MnIrTe<sub>4</sub> [P-3m1] was studied in r2SCAN, with faces that a learned potential relaxed and DFT didn't, where its E<sub>f</sub> (5 nm NP, from slabs relaxed by MLIP, not DFT) equals -0.226 eV atom⁻¹.
ordered K<sub>0.5</sub>Na<sub>0.5</sub>Ir<sub>2</sub>ZnGe<sub>2</sub> [Pmma] was studied in r2SCAN+rVV10, with faces that a learned potential relaxed and DFT didn't, where its E<sub>f</sub> (5 nm NP, from slabs relaxed by MLIP, not DFT) equals -0.189 eV atom⁻¹.
Ti<sub>8</sub>C<sub>7</sub> [P4<sub>3</sub>32] was studied in r2SCAN, with faces that a learned potential relaxed and DFT didn't, where its E<sub>f</sub> (5 nm NP, from slabs relaxed by MLIP, not DFT) equals -0.761 eV atom⁻¹.
corundum-type In<sub>2</sub>O<sub>3</sub> was studied in r2SCAN+rVV10, with faces that a learned potential relaxed and DFT didn't, where its E<sub>f</sub> (5 nm NP, from slabs relaxed by MLIP, not DFT) equals -1.734 eV atom⁻¹.
Within r2SCAN+rVV10, with faces that a learned potential relaxed and DFT didn't, NaLiLa₆Co₄Zn₂B₄ [P4mm, no. 99] is found to have an E<sub>f</sub> (5 nm NP, from slabs relaxed by MLIP, not DFT) of -0.163 eV atom⁻¹.
HgB<sub>18</sub>As<sub>4</sub>P<sub>16</sub> [P-42m] was studied in r2SCAN, with faces that a learned potential relaxed and DFT didn't, where its E<sub>f</sub> (5 nm NP, from slabs relaxed by MLIP, not DFT) equals -0.214 eV atom⁻¹.
Within r2SCAN, with faces that a learned potential relaxed and DFT didn't, CaCo2Si2 [I4/mmm] (face: (0 0 1)) is found to have an E<sub>f</sub> (5 nm NP, from slabs relaxed by MLIP, not DFT) of -0.333 eV atom⁻¹.
Within r2SCAN+rVV10, with faces that a learned potential relaxed and DFT didn't, ZnSnAsP [I212121] is found to have an E<sub>f</sub> (5 nm NP, from slabs relaxed by MLIP, not DFT) of -0.080 eV atom⁻¹.
Within r2SCAN+rVV10, with faces that a learned potential relaxed and DFT didn't, Si<sub>16</sub>O<sub>31</sub> [P312] is found to have an E<sub>f</sub> (5 nm NP, from slabs relaxed by MLIP, not DFT) of -2.818 eV atom⁻¹.
K2Y5Bi4Se2 [R-3m] was studied in r2SCAN+rVV10, with faces that a learned potential relaxed and DFT didn't, where its E<sub>f</sub> (5 nm NP, from slabs relaxed by MLIP, not DFT) equals -1.184 eV atom⁻¹.
Within r2SCAN, with faces that a learned potential relaxed and DFT didn't, K<sub>3</sub>CuF<sub>6</sub> [P2<sub>1</sub>/c] is found to have an E<sub>f</sub> (5 nm NP, from slabs relaxed by MLIP, not DFT) of -2.512 eV atom⁻¹.
Within r2SCAN+rVV10, with faces that a learned potential relaxed and DFT didn't, CsGd<sub>2</sub>AlTa<sub>2</sub>O<sub>10</sub> [P2<sub>1</sub>/c] is found to have an E<sub>f</sub> (5 nm NP, from slabs relaxed by MLIP, not DFT) of -3.271 eV atom⁻¹.
Within PBEsol, with faces that a learned potential relaxed and DFT didn't, Ag<sub>2</sub>ZnF<sub>4</sub> [Pbam] is found to have an E<sub>f</sub> (5 nm NP, from slabs relaxed by MLIP, not DFT) of -1.427 eV atom⁻¹.
Within r2SCAN, with faces that a learned potential relaxed and DFT didn't, SrSiO3 [P-1] is found to have an E<sub>f</sub> (5 nm NP, from slabs relaxed by MLIP, not DFT) of -3.104 eV atom⁻¹.
Within r2SCAN, with faces that a learned potential relaxed and DFT didn't, Y<sub>4</sub>Te<sub>5</sub> [I4/m] (face: (0 0 1)) is found to have an E<sub>f</sub> (5 nm NP, from slabs relaxed by MLIP, not DFT) of -1.486 eV atom⁻¹.
Within r2SCAN+U+rVV10, with faces that a learned potential relaxed and DFT didn't, FeGaO3 [R-3] is found to have an E<sub>f</sub> (5 nm NP, from slabs relaxed by MLIP, not DFT) of -1.793 eV atom⁻¹.
Within PBEsol, with faces that a learned potential relaxed and DFT didn't, CaCu<sub>4</sub>Sn [F-43m] (face: (1 0 0)) is found to have an E<sub>f</sub> (5 nm NP, from slabs relaxed by MLIP, not DFT) of -0.061 eV atom⁻¹.
Within r2SCAN, with faces that a learned potential relaxed and DFT didn't, BaRuO3 [Pmn21] is found to have an E<sub>f</sub> (5 nm NP, from slabs relaxed by MLIP, not DFT) of -1.919 eV atom⁻¹.
Within r2SCAN+U, with faces that a learned potential relaxed and DFT didn't, Cu<sub>3</sub>O<sub>4</sub> [P4/mnc] is found to have an E<sub>f</sub> (5 nm NP, from slabs relaxed by MLIP, not DFT) of -0.496 eV atom⁻¹.
Within r2SCAN+rVV10, with faces that a learned potential relaxed and DFT didn't, NaTa<sub>2</sub>Sb [P4/nmm] is found to have an E<sub>f</sub> (5 nm NP, from slabs relaxed by MLIP, not DFT) of -0.048 eV atom⁻¹.
pyrite-type ZnSe<sub>2</sub> was studied in r2SCAN+rVV10, with faces that a learned potential relaxed and DFT didn't, where its E<sub>f</sub> (5 nm NP, from slabs relaxed by MLIP, not DFT) equals -0.372 eV atom⁻¹.
CaFe2O4 [Pnma] was studied in r2SCAN+U, with faces that a learned potential relaxed and DFT didn't, where its E<sub>f</sub> (5 nm NP, from slabs relaxed by MLIP, not DFT) equals -2.069 eV atom⁻¹.
Within r2SCANh, with faces that a learned potential relaxed and DFT didn't, SnTa<sub>2</sub>O<sub>6</sub> [C2/c] is found to have an E<sub>f</sub> (5 nm NP, from slabs relaxed by MLIP, not DFT) of -2.645 eV atom⁻¹.
FeGa<sub>3</sub>O<sub>6</sub> [Ia-3] was studied in r2SCAN+U, with faces that a learned potential relaxed and DFT didn't, where its E<sub>f</sub> (5 nm NP, from slabs relaxed by MLIP, not DFT) equals -1.910 eV atom⁻¹.
CaFe4Si2 [P42/mnm] was studied in r2SCAN, with faces that a learned potential relaxed and DFT didn't, where its E<sub>f</sub> (5 nm NP, from slabs relaxed by MLIP, not DFT) equals 0.014 eV atom⁻¹.
Within r2SCAN, with faces that a learned potential relaxed and DFT didn't, Ga<sub>4</sub>Si<sub>3</sub>P<sub>3</sub>N<sub>13</sub> [P-43n] is found to have an E<sub>f</sub> (5 nm NP, from slabs relaxed by MLIP, not DFT) of -0.563 eV atom⁻¹.
V<sub>2</sub>O<sub>3</sub> [P2/c] was studied in r2SCAN, with faces that a learned potential relaxed and DFT didn't, where its E<sub>f</sub> (5 nm NP, from slabs relaxed by MLIP, not DFT) equals -2.462 eV atom⁻¹.
Cs<sub>2</sub>V<sub>3</sub>Sn<sub>2</sub>Sb<sub>3</sub> [R-3m] was studied in r2SCAN+rVV10, with faces that a learned potential relaxed and DFT didn't, where its E<sub>f</sub> (5 nm NP, from slabs relaxed by MLIP, not DFT) equals -0.236 eV atom⁻¹.
Sr<sub>3</sub>Bi<sub>4</sub>O<sub>9</sub> [P3] was studied in r2SCAN+rVV10, with faces that a learned potential relaxed and DFT didn't, where its E<sub>f</sub> (5 nm NP, from slabs relaxed by MLIP, not DFT) equals -1.865 eV atom⁻¹.
Within r2SCAN+rVV10, with faces that a learned potential relaxed and DFT didn't, BaCuP [P2<sub>1</sub>3] is found to have an E<sub>f</sub> (5 nm NP, from slabs relaxed by MLIP, not DFT) of -0.737 eV atom⁻¹.
Within r2SCAN, with faces that a learned potential relaxed and DFT didn't, KBa3Sn2TaO10 [P4/mmm] is found to have an E<sub>f</sub> (5 nm NP, from slabs relaxed by MLIP, not DFT) of -2.553 eV atom⁻¹.
Within r2SCAN, with faces that a learned potential relaxed and DFT didn't, LuAlO<sub>3</sub> perovskite is found to have an E<sub>f</sub> (5 nm NP, from slabs relaxed by MLIP, not DFT) of -3.454 eV atom⁻¹.